Simulation summary

According to MACE-MPA-0 (machine-learned potential), SrCaHfGeO6 [F-43m] (remark: doubtful: the cell and its end members may not have kept one structure) has an energy of mixing from Sr2HfGeO6 and Ca2HfGeO6 in the Fm-3m structure of 1.054 meV/atom.